Simulation summary

compound & case & method & remark & result \\
\hline
aqueous cleavage of the Si-O bond of Si(OH)-O at a corner of the cube Si8O12, whose other corners bear H (a cluster model of SiO2) by water (helped by H3PO4) & 1 M etchant, 3 more waters treated explicitly, direct channel with no intermediate adduct, distinct from the lowest-lying path found & ωB97M-V/SMD//B3LYP-D4 & this method missed its lab check & free energy of activation ΔG_act (25 °C, max. rise from reactants or any prior minimum) 97.1 kJ mol⁻¹ \\
Si–N bond scission in aqueous Si(OH)3-N(CH3)2, a molecular model of SiCN, by H2O with the aid of H3PO4 & 1 M etchant, 3 more waters treated explicitly, associative channel & LC-ωPBE-D3(BJ)/SMD//B3LYP-D4 & this method missed its lab check; ωB97M-V's Si-N barriers are far below those from measured etch rates & free energy of activation ΔG_act (25 °C, max. rise from reactants or any prior minimum) 23.4 kJ mol⁻¹; log10 of the pseudo-first-order Eyring rate constant per bond in s⁻¹ at 25 °C and 1 mol/L etchant 8.7 \\
aqueous Mo–O cleavage reaction between NH2OH (reacting at its O site) and MoO2(OH)-OMoO2OH (a molecular model of MoO3) & 3 additional explicit H₂O, etchant at 1 mol L⁻¹, path starting with binding of the new group at the metal center & LC-ωPBE-D3(BJ)/SMD//B3LYP-D4 & this method missed its lab check; the metal has fewer neighbors than in many solids, so may react far more easily than its film; the metal may hold too few waters; ωB97M-V's barriers on metals are below measured ones; forms with a further bridge, which can be much lower, were left out & free energy of activation ΔG_act (25 °C, max. rise from reactants or any prior minimum) 36.0 kJ mol⁻¹; log10 of the pseudo-first-order Eyring rate constant per bond in s⁻¹ at 25 °C and 1 mol/L etchant 6.5 \\
oxidation of the Al–As bond in the AlAs cluster model Al(OH)2(H2O)-AsH2 by Br2 in aqueous solution & 3 additional explicit water molecules, 1 M etchant, stepwise oxidation & LC-ωPBE-D3(BJ)/SMD//B3LYP-D4 & this method missed its lab check; rough, as its top isn't a saddle; the metal has fewer neighbors than in many solids, so may react far more easily than its film; the metal may hold too few waters; ωB97M-V's barriers on metals are below measured ones & free energy of activation ΔG_act (25 °C, max. rise from reactants or any prior minimum) 3.4 kJ mol⁻¹; log10 of the pseudo-first-order Eyring rate constant per bond in s⁻¹ at 25 °C and 1 mol/L etchant 12.2 \\
the aqueous oxidation of the Si-Ge bond of Si(OH)3-Ge(SiH3)3 (a cluster model of SiGe) by peracetic acid & 3 further explicit waters, etchant at 1 mol/L, multistep oxidation & PBE0-D3(BJ)/SMD//B3LYP-D4 & this method missed its lab check; ωB97M-V's barriers for Ge and SiGe are far above those from measured etch rates & free energy of activation ΔG_act (25 °C, max. rise from reactants or any prior minimum) 70.7 kJ mol⁻¹; log10 of the pseudo-first-order Eyring rate constant per bond in s⁻¹ at 25 °C and 1 mol/L etchant 0.4 \\
Ge–Si bond cleavage in Ge(SiH3)2F-SiH3 (a cluster model of SiGe) by OH⁻ in aqueous solution & 1 M etchant, 3 more waters treated explicitly, associative channel & PBE0-D3(BJ)/SMD//B3LYP-D4 & this method missed its lab check; ωB97M-V's barriers for Ge and SiGe are far above those from measured etch rates & free energy of activation ΔG_act (25 °C, max. rise from reactants or any prior minimum) 105.8 kJ mol⁻¹; log10 of the pseudo-first-order Eyring rate constant per bond in s⁻¹ at 25 °C and 1 mol/L etchant -5.7 \\
Sn silicate Sn-O scission by HF2⁻ (SnF3-OSi(OH)3 cluster, aqueous phase) & 3 additional explicit H₂O, etchant at 1 mol L⁻¹, path starting with binding of the new group at the metal center & PBE0-D3(BJ)/SMD//B3LYP-D4 & this method missed its lab check; the metal has fewer neighbors than in many solids, so may react far more easily than its film; the metal may hold too few waters; ωB97M-V's barriers on metals are below measured ones; forms with a further bridge, which can be much lower, were left out & free energy of activation ΔG_act (25 °C, max. rise from reactants or any prior minimum) 61.6 kJ mol⁻¹; log10 of the pseudo-first-order Eyring rate constant per bond in s⁻¹ at 25 °C and 1 mol/L etchant 2.0 \\
aqueous cleavage of the Si-O bond of Si-OH at a corner of the cage Si4O6, whose other corners bear H (a cluster model of SiO2) by HF & 1 M etchant, 3 more waters treated explicitly, associative channel & ωB97M-V/SMD//B3LYP-D4 & this method missed its lab check & free energy of activation ΔG_act (25 °C, max. rise from reactants or any prior minimum) 44.8 kJ mol⁻¹; log10 of the pseudo-first-order Eyring rate constant per bond in s⁻¹ at 25 °C and 1 mol/L etchant 5.0; Eyring log(k_2/M⁻¹ s⁻¹) per bond at 25 °C and infinite dilution 5.0 \\
the aqueous cleavage of the Si-Si bond of Si(SiH3)2(OH)-SiH3 (a cluster model of silicon) by NH3 & 3 further explicit waters, etchant at 1 mol/L, an alternative to the lowest path found, direct path with no adduct & r²SCAN-D4/SMD//B3LYP-D4 & this method missed its lab check & free energy of activation ΔG_act (25 °C, max. rise from reactants or any prior minimum) 123.0 kJ mol⁻¹ \\
aqueous cleavage of the Si-O bond of Si(CH3)2-O in the ring Si(CH3)2O(SiH2O)3 (a cluster model of a low-k organosilicate) by water & +3 explicit H2O, pure H2O, direct, no adduct & LC-ωPBE-D3(BJ)/SMD//B3LYP-D4 & this method missed its lab check & free energy of activation ΔG_act (25 °C, max. rise from reactants or any prior minimum) 128.5 kJ mol⁻¹; decadic logarithm of the Eyring–Polanyi rate per bond in s⁻¹ at 25 °C in neat water -9.7 \\
cleavage of the B–O bond in the borosilicate glass model cluster B(OH)2-OSi(OH)3 by aqueous H3PO4 & 6 additional explicit water molecules, 1 M etchant, associative pathway, not the lowest path found & LC-ωPBE-D3(BJ)/SMD//B3LYP-D4 & this method missed its lab check & free energy of activation ΔG_act (25 °C, max. rise from reactants or any prior minimum) 63.0 kJ mol⁻¹ \\
the aqueous cleavage of the In-O bond of In(OH)2(H2O)-OZn(OH)(H2O)2 (a cluster model of an oxide of In, Ga, Zn or Sn, such as IGZO or ITO) by acid hydrolysis with H3O⁺ & 3 further explicit waters, etchant at 1 mol/L, hydrolysis & ωB97M-V/C-PCM//B3LYP-D4 & this method missed its lab check; the metal has fewer neighbors than in many solids, so may react far more easily than its film; the metal may hold too few waters; ωB97M-V's barriers on metals are below measured ones; forms with a further bridge, which can be much lower, were left out & free energy of activation ΔG_act (25 °C, max. rise from reactants or any prior minimum) 38.7 kJ mol⁻¹; log10 of the pseudo-first-order Eyring rate constant per bond in s⁻¹ at 25 °C and 1 mol/L etchant 6.0 \\
Si-N bond cleavage in Si(NH2)2(OH)-N(SiH3)2 (silicon nitride cluster model) by HO2⁻ in water, O-O bond of HO2⁻ retained & 1 M etchant, 3 more waters treated explicitly, associative channel & LC-ωPBE-D3(BJ)/SMD//B3LYP-D4 & this method missed its lab check; ωB97M-V's Si-N barriers are far below those from measured etch rates & free energy of activation ΔG_act (25 °C, max. rise from reactants or any prior minimum) 58.0 kJ mol⁻¹; log10 of the pseudo-first-order Eyring rate constant per bond in s⁻¹ at 25 °C and 1 mol/L etchant 2.6 \\
the aqueous cleavage of the Si-N bond of SiF3-NHSi(NH2)3 (a cluster model of silicon nitride) by HF with H3O⁺ & 3 further explicit waters, etchant at 1 mol/L, its parts already together, associative path & PBE0-D3(BJ)/SMD//B3LYP-D4 & this method missed its lab check; ωB97M-V's Si-N barriers are far below those from measured etch rates & free energy of activation ΔG_act (25 °C, max. rise from reactants or any prior minimum) 35.3 kJ mol⁻¹; base-10 logarithm of the per-bond Eyring rate in s⁻¹ at 25 °C and a pre-associated etchant concentration of 1 mol L⁻¹ 6.6 \\
aqueous-phase Si–C scission by OH⁻ in the SiF3-CH2CH2SiH3 cluster model of SiC or SiCO & 1 M etchant, 3 more waters treated explicitly, associative channel & LC-ωPBE-D3(BJ)/SMD//B3LYP-D4 & this method missed its lab check & free energy of activation ΔG_act (25 °C, max. rise from reactants or any prior minimum) 143.1 kJ mol⁻¹; log10 of the pseudo-first-order Eyring rate constant per bond in s⁻¹ at 25 °C and 1 mol/L etchant -12.3 \\
Si–O bond cleavage in Si(OSiH3)F2-OSiH3 (a cluster model of SiO2) by HF2⁻ in aqueous solution & 1 M etchant, 4 more waters treated explicitly, associative channel & LC-ωPBE-D3(BJ)/SMD//B3LYP-D4 & this method missed its lab check; rough, as its top isn't a saddle & free energy of activation ΔG_act (25 °C, max. rise from reactants or any prior minimum) 31.9 kJ mol⁻¹; log10 of the pseudo-first-order Eyring rate constant per bond in s⁻¹ at 25 °C and 1 mol/L etchant 7.2 \\
aqueous oxidation of the Si-H bond of Si(OSiH3)2(SiH3)-H (a cluster model of silicon's native oxide) by peracetic acid with HF & 3 additional explicit water molecules, 1 M preassociated etchant, stepwise oxidation & ωB97M-V/C-PCM//B3LYP-D4 & this method missed its lab check & free energy of activation ΔG_act (25 °C, max. rise from reactants or any prior minimum) 112.6 kJ mol⁻¹; base-10 logarithm of the per-bond Eyring rate in s⁻¹ at 25 °C and a pre-associated etchant concentration of 1 mol L⁻¹ -6.9 \\
the aqueous cleavage of the Si-N bond of Si(NH2)2(OH)-NHSiH3 (a cluster model of silicon nitride) by H3PO4 & 3 further explicit waters, etchant at 1 mol/L, a second alternative to the lowest path found, associative path & ωB97M-V/SMD//B3LYP-D4 & this method missed its lab check; ωB97M-V's Si-N barriers are far below those from measured etch rates & free energy of activation ΔG_act (25 °C, max. rise from reactants or any prior minimum) 63.6 kJ mol⁻¹ \\
wet chemical oxidation of the Si-Si bond in silicon (cluster model SiH2(SiH3)-SiH3) by aqueous HO2⁻ & +4 explicit H₂O, c(etchant) = 1 mol/L, stepwise oxidation, alternative to the most favorable path found & ωB97M-V/SMD//B3LYP-D4 & this method missed its lab check & free energy of activation ΔG_act (25 °C, max. rise from reactants or any prior minimum) 63.0 kJ mol⁻¹ \\
aqueous Si-O bond rupture in the Si(OH)3-OSi(NH2)3 cluster model of Si oxynitride with H3PO4 as the etching species & 1 M etchant, 3 more waters treated explicitly, associative channel & PBE0-D3(BJ)/SMD//B3LYP-D4 & this method missed its lab check & free energy of activation ΔG_act (25 °C, max. rise from reactants or any prior minimum) 70.2 kJ mol⁻¹; log10 of the pseudo-first-order Eyring rate constant per bond in s⁻¹ at 25 °C and 1 mol/L etchant 0.5 \\
cleavage of the In–N bond by aqueous F⁻ in the InCl2(H2O)-NHIn(OH)2(H2O) cluster model of InN & 3 additional explicit H₂O, etchant at 1 mol L⁻¹, path starting with binding of the new group at the metal center & ωB97M-V/SMD//B3LYP-D4 & this method missed its lab check; the metal has fewer neighbors than in many solids, so may react far more easily than its film; the metal may hold too few waters; ωB97M-V's barriers on metals are below measured ones; forms with a further bridge, which can be much lower, were left out & free energy of activation ΔG_act (25 °C, max. rise from reactants or any prior minimum) 70.5 kJ mol⁻¹; log10 of the pseudo-first-order Eyring rate constant per bond in s⁻¹ at 25 °C and 1 mol/L etchant 0.4 \\
hydrolytic cleavage of the titanium–oxygen bond of the TiO2 model compound Ti(OH)2F-OTi(OH)3 by H3O⁺ in aqueous acid & 3 more waters included explicitly, 1 mol dm⁻³ etchant, proceeds by hydrolysis & r²SCAN-D4/SMD//B3LYP-D4 & this method missed its lab check; the metal has fewer neighbors than in many solids, so may react far more easily than its film; the metal may hold too few waters; ωB97M-V's barriers on metals are below measured ones; forms with a further bridge, which can be much lower, were left out & free energy of activation ΔG_act (25 °C, max. rise from reactants or any prior minimum) 54.3 kJ mol⁻¹; log10 of the pseudo-first-order Eyring rate constant per bond in s⁻¹ at 25 °C and 1 mol/L etchant 3.3 \\
the aqueous oxidation of the Si-H bond of Si-H at a corner of a ten-atom cage cut from silicon and capped with H, as on a (111) face (a cluster model of silicon) by H2O2 with F⁻ & 3 further explicit waters, etchant at 1 mol/L, its parts already together, multistep oxidation & r²SCAN-D4/SMD//B3LYP-D4 & this method missed its lab check & free energy of activation ΔG_act (25 °C, max. rise from reactants or any prior minimum) 82.0 kJ mol⁻¹; base-10 logarithm of the per-bond Eyring rate in s⁻¹ at 25 °C and a pre-associated etchant concentration of 1 mol L⁻¹ -1.6 \\
acidic Si-O hydrolysis of SiF3-OTi(OH)3 (Ti silicate cluster) with H3O⁺(aq) & 1 M etchant, 3 more waters treated explicitly, associative channel & LC-ωPBE-D3(BJ)/SMD//B3LYP-D4 & this method missed its lab check; the metal has fewer neighbors than in many solids, so may react far more easily than its film; the metal may hold too few waters; forms with a further bridge, which can be much lower, were left out & free energy of activation ΔG_act (25 °C, max. rise from reactants or any prior minimum) 37.4 kJ mol⁻¹; log10 of the pseudo-first-order Eyring rate constant per bond in s⁻¹ at 25 °C and 1 mol/L etchant 6.2 \\
aqueous cleavage of the Si-Si bond of SiF-Si at a corner of a ten-atom cage cut from silicon and capped with H, as on a (111) face (a cluster model of silicon) by water (helped by H3PO4) & 1 M etchant, 3 more waters treated explicitly, associative channel & ωB97M-V/C-PCM//B3LYP-D4 & this method missed its lab check & free energy of activation ΔG_act (25 °C, max. rise from reactants or any prior minimum) 110.5 kJ mol⁻¹; log10 of the pseudo-first-order Eyring rate constant per bond in s⁻¹ at 25 °C and 1 mol/L etchant -6.6 \\
oxidation of the Ge–Si bond in the SiGe cluster model GeH2(OH)-SiH3 by H2SO5 in aqueous solution & 3 additional explicit water molecules, 1 M preassociated etchant, stepwise oxidation & LC-ωPBE-D3(BJ)/SMD//B3LYP-D4 & this method missed its lab check; ωB97M-V's barriers for Ge and SiGe are far above those from measured etch rates & free energy of activation ΔG_act (25 °C, max. rise from reactants or any prior minimum) 99.3 kJ mol⁻¹; base-10 logarithm of the per-bond Eyring rate in s⁻¹ at 25 °C and a pre-associated etchant concentration of 1 mol L⁻¹ -4.6 \\
aqueous oxidation of the Si-As bond of SiF3-AsH2 (a cluster model of arsenic-doped silicon) by HO2⁻ & 3 additional explicit water molecules, 1 M etchant, stepwise oxidation & ωB97M-V/SMD//B3LYP-D4 & this method missed its lab check & free energy of activation ΔG_act (25 °C, max. rise from reactants or any prior minimum) 47.4 kJ mol⁻¹; log10 of the pseudo-first-order Eyring rate constant per bond in s⁻¹ at 25 °C and 1 mol/L etchant 4.5 \\
H3PO4-induced splitting of the Si–N bond in a water-solvated silicon nitride cluster (SiF3-N(SiH3)2) & 2 additional explicit water molecules, 1 M etchant, associative pathway, not the lowest path found & ωB97M-V/C-PCM//B3LYP-D4 & this method missed its lab check; ωB97M-V's Si-N barriers are far below those from measured etch rates & free energy of activation ΔG_act (25 °C, max. rise from reactants or any prior minimum) 46.3 kJ mol⁻¹ \\
the aqueous cleavage of the Si-Si bond of Si(OH)3-Si(GeH3)3 (a cluster model of SiGe) by water & 3 further explicit waters, in pure water, an alternative to the lowest path found, associative path & r²SCAN-D4/SMD//B3LYP-D4 & this method missed its lab check & free energy of activation ΔG_act (25 °C, max. rise from reactants or any prior minimum) 74.6 kJ mol⁻¹ \\
aqueous Si(OH)3-OSi(OH)3 + HF reaction (Si–O cleavage, SiO2 cluster model) & 1 further explicit water, 1 mol/L etchant, associative path other than the lowest one found & ωB97M-V/C-PCM//B3LYP-D4 & this method missed its lab check & free energy of activation ΔG_act (25 °C, max. rise from reactants or any prior minimum) 79.3 kJ mol⁻¹ \\
Si–C bond cleavage by aqueous F⁻ in the low-k organosilicate cluster model Si(OH)3-CH3 & 4 additional explicit waters, 1 M etchant, alternative (not the lowest) path, dissociative mechanism & ωB97M-V/SMD//B3LYP-D4 & this method missed its lab check; rough, as a constrained structure stands in for a saddle & free energy of activation ΔG_act (25 °C, max. rise from reactants or any prior minimum) 196.9 kJ mol⁻¹ \\
cleavage of the Ge–O bond by aqueous F⁻ in the GeH(SiH3)2-OH cluster model of SiGe & 1 M etchant, 3 more waters treated explicitly, associative channel & ωB97M-V/SMD//B3LYP-D4 & this method missed its lab check; rough, as its top isn't a saddle & free energy of activation ΔG_act (25 °C, max. rise from reactants or any prior minimum) 87.5 kJ mol⁻¹; log10 of the pseudo-first-order Eyring rate constant per bond in s⁻¹ at 25 °C and 1 mol/L etchant -2.5; Eyring log(k_2/M⁻¹ s⁻¹) per bond at 25 °C and infinite dilution -2.5 \\